DFT results

HSE06 predicts that HfVF6 in C2/m has a calculated VBM–CBM gap of 4.00 eV.
r2SCAN predicts that SrCu3Ti4O12 in Im-3 has a calculated VBM–CBM gap of 1.24 eV.